Relaxed structures from a DFT study of Co on Zr's site in free-standing monolayer 1T-ZrSe2

They can include metastable forms and reference structures, such as a clean host or a free molecule. Learned potentials proposed many of the starting structures, and made any amorphous part.

A slab (CoSe72Zr35, charge -2, net moment 3 μB), relaxed in HSE06:
108
Lattice="22.7534 0 0 -11.3767 19.705 0 0 0 19" pbc="T T F"
Se 1.89 1.092 7.935
Se 5.69 1.079 7.924
Se 9.482 1.078 7.929
Se 13.273 1.078 7.932
Se 17.064 1.079 7.93
Se 20.862 1.093 7.938
Se -0.001 4.391 7.946
Se 3.779 4.388 7.926
Se 7.584 4.379 7.901
Se 11.378 4.374 7.902
Se 15.171 4.378 7.905
Se 18.975 4.387 7.931
Se 5.673 7.672 7.93
Se 9.476 7.666 7.901
Se 13.278 7.665 7.902
Se 17.079 7.671 7.931
Se 11.377 10.949 7.901
Se 7.569 10.956 7.93
Se 15.184 10.955 7.929
Se 9.466 14.239 7.926
Se 13.287 14.239 7.924
Se -7.575 17.509 7.94
Se 7.575 17.51 7.944
Se 11.377 17.522 7.936
Se -1.88 7.669 7.966
Se 1.879 7.67 7.965
Se -3.777 10.955 7.963
Se 0 10.95 7.982
Se 3.777 10.956 7.964
Se -5.674 14.242 7.961
Se -1.892 14.229 7.98
Se 1.893 14.23 7.982
Se 5.674 14.243 7.964
Se -3.794 17.498 7.961
Se 0.001 17.499 7.963
Se 3.794 17.499 7.965
Zr 5.652 3.265 9.447
Zr 11.375 13.177 9.448
Zr 3.679 -0.002 9.497
Zr 7.54 0.002 9.497
Zr 11.377 0 9.5
Zr 15.213 -0.001 9.503
Zr 19.073 0.003 9.5
Zr 1.837 3.182 9.501
Zr 20.911 3.186 9.503
Zr 9.468 3.276 9.46
Zr 13.282 3.274 9.463
Zr 17.095 3.267 9.453
Zr -3.769 6.531 9.502
Zr 3.77 6.529 9.5
Zr 7.57 6.564 9.459
Zr 11.377 6.568 9.454
Zr 15.182 6.565 9.463
Zr -1.898 9.838 9.54
Zr 1.899 9.838 9.541
Zr -5.688 9.852 9.499
Zr 5.688 9.852 9.5
Zr 9.477 9.867 9.459
Zr 13.274 9.867 9.46
Zr -3.806 13.14 9.537
Zr 0 13.137 9.547
Zr 3.806 13.141 9.54
Zr -7.608 13.174 9.496
Zr 7.607 13.176 9.499
Zr -5.719 16.439 9.546
Zr -1.906 16.431 9.537
Zr 1.908 16.43 9.54
Zr -9.535 16.519 9.5
Zr 9.539 16.523 9.5
Co -11.378 19.703 9.499
Zr 0.001 6.528 9.552
Zr 5.723 16.439 9.551
Se 7.582 2.206 11.034
Se 11.376 2.206 11.037
Se 15.171 2.207 11.039
Se 5.702 5.462 11.035
Se 9.483 5.475 11.018
Se 13.269 5.476 11.02
Se 17.051 5.463 11.038
Se 7.6 8.749 11.036
Se 11.377 8.755 11.018
Se 15.154 8.75 11.037
Se 9.497 12.036 11.035
Se 13.257 12.036 11.034
Se 0 2.183 11.066
Se 3.803 2.195 11.054
Se 18.95 2.194 11.06
Se -1.911 5.467 11.076
Se 1.911 5.467 11.074
Se 3.808 8.749 11.07
Se -3.808 8.751 11.07
Se 0 8.757 11.099
Se -5.703 12.034 11.068
Se -1.902 12.04 11.098
Se 1.901 12.04 11.099
Se 5.704 12.033 11.07
Se -7.597 15.317 11.069
Se -3.794 15.327 11.095
Se -0.001 15.332 11.098
Se 3.794 15.327 11.098
Se 7.597 15.317 11.073
Se 11.377 15.315 11.055
Se -9.484 18.613 11.062
Se -5.688 18.626 11.069
Se -1.896 18.627 11.068
Se 1.895 18.627 11.071
Se 5.688 18.626 11.075
Se 9.485 18.613 11.065

A slab (CoSe72Zr35, net moment 3 μB), relaxed in r2SCAN+rVV10:
108
Lattice="22.7573 0 0 -11.3786 19.7084 0 0 0 19" pbc="T T F"
Se 18.9 4.411 7.72
Se 20.854 0.961 7.757
Se 17.024 1.069 7.839
Se 0.132 4.442 7.79
Se -1.917 7.697 7.843
Se 13.238 1.085 7.919
Se 3.894 4.377 7.932
Se 15.158 4.375 7.886
Se 1.954 7.692 7.887
Se 5.725 7.654 7.937
Se 13.268 7.658 7.939
Se 17.06 7.665 7.898
Se 7.594 10.921 7.933
Se -3.82 10.977 7.922
Se -0.011 10.966 7.892
Se 3.811 10.957 7.913
Se -1.931 14.25 7.946
Se 1.88 14.234 7.913
Se 5.687 14.216 7.917
Se 9.48 14.179 7.936
Se 7.589 17.439 7.872
Se 11.396 17.381 7.936
Se -0.035 17.517 7.941
Se 3.778 17.492 7.899
Se 9.423 1.09 7.988
Se 7.579 4.362 8.009
Se 11.365 4.37 7.952
Se 9.487 7.649 7.965
Se 11.384 10.937 7.955
Se 15.164 10.952 7.954
Se -5.726 14.283 7.994
Se 13.281 14.253 8.007
Se -3.856 17.531 8.017
Se 5.538 1.051 8.149
Se -7.637 17.659 8.149
Se 1.521 1.059 8.535
Zr 20.811 3.257 9.054
Zr 7.661 19.684 9.331
Zr 17.067 3.242 9.392
Zr -3.791 6.571 9.43
Zr -0.03 6.595 9.359
Zr 1.882 9.879 9.446
Zr 3.834 19.682 9.449
Zr 9.497 3.286 9.547
Zr 13.277 3.266 9.478
Zr 2.043 3.539 9.496
Zr 11.401 6.572 9.521
Zr 15.188 6.553 9.472
Zr 3.862 6.689 9.497
Zr -1.902 9.869 9.452
Zr 5.723 9.914 9.499
Zr 9.488 9.855 9.519
Zr 13.278 9.851 9.517
Zr 17.048 9.864 9.494
Zr -3.81 13.131 9.522
Zr 3.791 13.144 9.479
Zr 11.371 13.138 9.519
Zr -0.009 13.16 9.478
Zr 7.609 13.18 9.499
Zr -1.92 16.43 9.528
Zr 1.892 16.425 9.482
Zr 5.693 16.417 9.48
Zr 9.505 16.463 9.5
Co 11.118 19.251 9.5
Zr 0.018 19.696 9.506
Zr 7.585 0.002 9.571
Zr 5.725 3.271 9.639
Zr 7.614 6.569 9.553
Zr 15.128 13.161 9.55
Zr -5.726 16.402 9.609
Zr 13.216 16.475 9.669
Zr -7.587 19.649 9.945
Se 0.158 1.845 10.459
Se -1.859 5.322 10.85
Se 19.113 2.217 10.85
Se 15.233 2.182 11.006
Se 17.11 5.427 10.983
Se -3.767 8.706 11.012
Se -0.012 8.745 10.989
Se -1.897 12.029 11.048
Se 1.882 12.042 11.034
Se 3.78 15.328 11.044
Se 1.903 18.609 11.045
Se 5.704 18.628 10.992
Se 11.415 2.18 11.078
Se 5.682 5.538 11.11
Se 9.502 5.473 11.107
Se 13.306 5.452 11.054
Se 1.844 5.559 11.063
Se 11.386 8.745 11.086
Se 15.187 8.728 11.058
Se 3.766 8.784 11.061
Se 7.583 8.779 11.085
Se -5.68 12.007 11.081
Se 5.661 12.037 11.066
Se 9.467 12.032 11.082
Se 13.259 12.017 11.1
Se -3.789 15.315 11.114
Se -0.001 15.32 11.061
Se 7.539 15.299 11.063
Se 11.308 15.291 11.128
Se -1.892 18.607 11.102
Se 9.357 18.559 11.063
Se 7.622 2.189 11.156
Se 3.777 2.335 11.205
Se -7.586 15.277 11.161
Se -9.595 18.538 11.244
Se -5.631 18.574 11.28

A slab (CoSe72Zr35, net moment 1 μB), relaxed in rev-vdW-DF2:
108
Lattice="22.6628 0 0 -11.3314 19.6266 0 0 0 19" pbc="T T F"
Se 5.624 1.064 7.908
Se 9.432 1.069 7.911
Se 13.231 1.069 7.911
Se 17.038 1.064 7.908
Se 3.733 4.339 7.908
Se 18.93 4.339 7.908
Se 0.001 4.352 7.923
Se 7.542 4.354 7.885
Se 11.331 4.354 7.884
Se 15.121 4.355 7.886
Se -1.87 7.627 7.943
Se 1.87 7.627 7.943
Se 5.642 7.633 7.911
Se 9.436 7.637 7.885
Se 13.227 7.637 7.885
Se 17.021 7.634 7.912
Se -3.763 10.912 7.942
Se 3.764 10.912 7.942
Se 7.542 10.924 7.911
Se 11.332 10.918 7.886
Se 15.121 10.924 7.912
Se -5.661 14.193 7.944
Se 5.662 14.194 7.943
Se 9.441 14.224 7.908
Se 13.223 14.224 7.908
Se -3.791 17.433 7.943
Se 0 17.43 7.943
Se 3.791 17.433 7.943
Se -7.562 17.451 7.922
Se 7.563 17.451 7.922
Se 1.713 0.99 7.975
Se 20.948 0.99 7.973
Se 0 10.904 7.956
Se -1.888 14.175 7.957
Se 1.889 14.175 7.956
Se 11.332 17.648 7.974
Co -0.001 0.001 9.501
Zr 3.663 0 9.5
Zr 7.512 0 9.5
Zr 11.331 0 9.5
Zr 15.15 0 9.501
Zr 18.998 0.002 9.5
Zr -1.832 3.173 9.501
Zr 1.832 3.174 9.502
Zr 5.629 3.249 9.455
Zr 9.431 3.264 9.463
Zr 13.231 3.263 9.463
Zr 17.033 3.251 9.455
Zr -3.756 6.506 9.5
Zr 0 6.5 9.545
Zr 3.757 6.506 9.5
Zr 7.542 6.536 9.463
Zr 11.332 6.543 9.457
Zr 15.121 6.537 9.464
Zr -5.665 9.813 9.501
Zr -1.889 9.8 9.536
Zr 1.89 9.799 9.536
Zr 5.666 9.814 9.499
Zr 9.442 9.827 9.464
Zr 13.221 9.828 9.465
Zr -7.574 13.12 9.501
Zr -3.789 13.091 9.537
Zr 0.001 13.084 9.543
Zr 3.79 13.091 9.536
Zr 7.576 13.121 9.499
Zr 11.331 13.127 9.456
Zr -5.702 16.378 9.545
Zr -1.9 16.363 9.537
Zr 1.9 16.363 9.537
Zr 5.702 16.377 9.545
Zr -9.499 16.452 9.5
Zr 9.499 16.456 9.5
Se 0 1.979 11.028
Se 9.443 5.452 11.043
Se 13.22 5.452 11.044
Se 11.331 8.723 11.044
Se -9.618 18.637 11.026
Se 9.617 18.637 11.027
Se 3.77 2.176 11.079
Se 7.54 2.194 11.057
Se 11.331 2.197 11.057
Se 15.122 2.194 11.057
Se 18.894 2.176 11.078
Se -1.891 5.403 11.093
Se 1.891 5.404 11.093
Se 5.67 5.433 11.057
Se 16.993 5.433 11.057
Se -3.789 8.703 11.089
Se 0.001 8.709 11.114
Se 3.79 8.703 11.088
Se 7.568 8.715 11.057
Se 15.096 8.715 11.058
Se -5.689 11.994 11.09
Se -1.895 11.99 11.115
Se 1.896 11.99 11.115
Se 5.69 11.993 11.088
Se 9.461 12 11.057
Se 13.202 12 11.058
Se -7.598 15.288 11.093
Se -3.789 15.272 11.115
Se 0 15.273 11.116
Se 3.79 15.272 11.114
Se 7.598 15.288 11.092
Se 11.332 15.275 11.078
Se -5.707 18.563 11.093
Se -1.9 18.557 11.089
Se 1.9 18.557 11.089
Se 5.707 18.563 11.093

A slab (CoSe72Zr35, charge -1), relaxed in rev-vdW-DF2:
108
Lattice="22.6628 0 0 -11.3314 19.6266 0 0 0 19" pbc="T T F"
Se 5.624 1.062 7.907
Se 9.432 1.069 7.912
Se 13.231 1.069 7.912
Se 17.038 1.063 7.908
Se 3.733 4.34 7.906
Se 18.93 4.339 7.908
Se 0 4.354 7.924
Se 7.543 4.354 7.885
Se 11.332 4.353 7.885
Se 15.121 4.354 7.885
Se -1.869 7.627 7.946
Se 1.87 7.627 7.946
Se 5.641 7.634 7.912
Se 9.436 7.637 7.884
Se 13.227 7.636 7.884
Se 17.021 7.634 7.911
Se -3.763 10.911 7.944
Se 3.764 10.911 7.944
Se 7.542 10.924 7.912
Se 11.332 10.917 7.885
Se 15.122 10.924 7.912
Se -5.661 14.193 7.946
Se 5.661 14.194 7.946
Se 9.44 14.223 7.907
Se 13.224 14.224 7.908
Se -7.56 17.449 7.925
Se -3.791 17.432 7.946
Se 0 17.43 7.944
Se 3.792 17.432 7.946
Se 7.561 17.449 7.924
Se 1.716 0.989 7.973
Se 20.947 0.991 7.975
Se 0 10.904 7.959
Se -1.888 14.174 7.959
Se 1.889 14.174 7.959
Se 11.333 17.646 7.975
Co 0.001 0 9.5
Zr 7.512 0 9.499
Zr 11.331 0 9.5
Zr 15.151 0 9.501
Zr 18.999 0.002 9.499
Zr -1.831 3.172 9.501
Zr 1.83 3.17 9.497
Zr 5.626 3.248 9.451
Zr 9.43 3.264 9.463
Zr 13.231 3.263 9.463
Zr 17.033 3.251 9.452
Zr -3.755 6.505 9.499
Zr 0.001 6.499 9.549
Zr 3.756 6.505 9.501
Zr 7.541 6.535 9.462
Zr 11.332 6.542 9.455
Zr 15.121 6.536 9.462
Zr -5.665 9.812 9.499
Zr -1.889 9.799 9.537
Zr 1.889 9.799 9.537
Zr 5.666 9.814 9.5
Zr 9.442 9.826 9.463
Zr 13.22 9.828 9.463
Zr -7.574 13.12 9.501
Zr -3.789 13.091 9.537
Zr 0.001 13.084 9.545
Zr 3.79 13.091 9.538
Zr 7.577 13.121 9.499
Zr 11.331 13.126 9.452
Zr -5.703 16.377 9.548
Zr -1.901 16.363 9.537
Zr 1.9 16.363 9.537
Zr 5.703 16.377 9.547
Zr -9.5 16.451 9.501
Zr 9.5 16.457 9.501
Zr -7.671 19.624 9.502
Se 0.001 1.982 11.026
Se 9.443 5.452 11.041
Se 13.22 5.452 11.041
Se 11.332 8.722 11.041
Se -9.616 18.635 11.026
Se 9.617 18.637 11.025
Se 3.771 2.178 11.075
Se 7.54 2.194 11.054
Se 11.331 2.196 11.056
Se 15.123 2.194 11.054
Se 18.892 2.177 11.076
Se -1.892 5.403 11.093
Se 1.892 5.401 11.092
Se 5.67 5.432 11.054
Se 16.993 5.433 11.054
Se -3.79 8.702 11.088
Se 0 8.709 11.115
Se 3.79 8.702 11.088
Se 7.569 8.715 11.056
Se 15.095 8.715 11.056
Se -5.689 11.993 11.088
Se -1.896 11.989 11.115
Se 1.896 11.989 11.116
Se 5.69 11.993 11.088
Se 9.462 12 11.054
Se 13.201 11.999 11.054
Se -7.598 15.286 11.093
Se -3.788 15.271 11.115
Se 0 15.273 11.115
Se 3.789 15.272 11.115
Se 7.599 15.287 11.092
Se 11.332 15.271 11.076
Se -5.706 18.563 11.093
Se -1.9 18.558 11.088
Se 1.899 18.557 11.088
Se 5.707 18.563 11.093

A slab (CoSe72Zr35, charge -2, net moment 3 μB), relaxed in rev-vdW-DF2:
108
Lattice="22.6628 0 0 -11.3314 19.6266 0 0 0 19" pbc="T T F"
Se 1.833 1.058 7.932
Se 5.653 1.07 7.901
Se 9.439 1.067 7.907
Se 13.224 1.067 7.906
Se 17.008 1.071 7.9
Se 20.825 1.063 7.928
Se 0 4.37 7.927
Se 3.754 4.362 7.9
Se 7.548 4.358 7.873
Se 11.332 4.355 7.872
Se 15.116 4.359 7.873
Se 18.909 4.363 7.902
Se 1.868 7.638 7.95
Se 5.643 7.641 7.907
Se 9.437 7.636 7.872
Se 13.227 7.636 7.873
Se 17.02 7.642 7.91
Se 3.759 10.914 7.949
Se 7.536 10.918 7.907
Se 11.333 10.91 7.873
Se 15.128 10.919 7.909
Se 5.651 14.19 7.948
Se 9.431 14.194 7.899
Se 13.233 14.196 7.901
Se -7.545 17.441 7.928
Se -3.783 17.425 7.95
Se 0 17.424 7.949
Se 3.782 17.426 7.949
Se 7.547 17.442 7.925
Se 11.333 17.509 7.93
Se -1.869 7.638 7.951
Se -3.758 10.914 7.951
Se 0 10.905 7.972
Se -5.651 14.189 7.951
Se -1.887 14.173 7.971
Se 1.886 14.173 7.97
Zr 5.628 3.249 9.442
Zr 9.43 3.26 9.449
Zr 13.231 3.259 9.449
Zr 17.03 3.254 9.442
Zr 7.538 6.537 9.449
Zr 11.332 6.543 9.445
Zr 9.439 9.828 9.449
Zr 11.331 13.125 9.441
Co -0.002 -0.001 9.499
Zr 3.658 0.001 9.5
Zr 7.504 0.001 9.501
Zr 11.332 0 9.499
Zr 15.161 0.001 9.5
Zr 19.001 0.002 9.497
Zr 1.828 3.171 9.501
Zr 20.83 3.17 9.501
Zr -3.751 6.499 9.502
Zr 3.753 6.497 9.5
Zr 15.124 6.539 9.451
Zr -5.665 9.814 9.502
Zr 1.893 9.797 9.55
Zr 5.666 9.813 9.5
Zr 13.224 9.831 9.451
Zr -7.579 13.13 9.502
Zr 3.793 13.088 9.549
Zr 7.581 13.128 9.499
Zr -1.901 16.367 9.549
Zr 1.899 16.367 9.549
Zr 9.499 16.458 9.498
Zr 13.158 16.456 9.499
Zr 0 6.502 9.558
Zr -1.892 9.798 9.552
Zr -3.793 13.09 9.552
Zr 0 13.085 9.553
Zr -5.702 16.378 9.559
Zr 5.698 16.375 9.556
Se 11.332 2.202 11.049
Se 9.445 5.453 11.028
Se 13.217 5.453 11.028
Se 7.573 8.712 11.05
Se 11.331 8.72 11.028
Se 9.463 11.989 11.05
Se 0 2.117 11.066
Se 3.785 2.184 11.074
Se 7.549 2.201 11.051
Se 15.114 2.201 11.05
Se 18.878 2.184 11.073
Se -1.9 5.431 11.1
Se 1.9 5.43 11.099
Se 5.681 5.437 11.051
Se 16.982 5.436 11.052
Se -3.796 8.708 11.094
Se 0.001 8.715 11.128
Se 3.796 8.708 11.092
Se 15.09 8.712 11.052
Se -5.688 11.986 11.094
Se -1.894 11.991 11.128
Se 1.895 11.991 11.127
Se 5.688 11.986 11.091
Se 13.198 11.989 11.051
Se -7.579 15.265 11.1
Se -3.782 15.269 11.128
Se 0.001 15.272 11.127
Se 3.785 15.269 11.126
Se 7.579 15.266 11.097
Se 11.332 15.256 11.072
Se -9.494 18.566 11.072
Se -5.678 18.558 11.099
Se -1.892 18.56 11.092
Se 1.892 18.56 11.091
Se 5.678 18.557 11.098
Se 9.496 18.567 11.064
